- MgZnTe₂ (space group P3m1), (112̄0) surface, d_slab = 8.8 Å: DFT (PBEsol) EA 3.38 eV
- CsSbF₆ (space group R3̄), (112̄0) surface, d_slab = 12.2 Å: revPBE+D3 EA 4.62 eV
- Bi₂Te₂Se, isolated sheet: HSEsol EA 4.67 eV
- Pb₂ZrTiO₆ (space group Amm2), (010) surface, d_slab = 12.0 Å: DFT-LDA EA 3.07 eV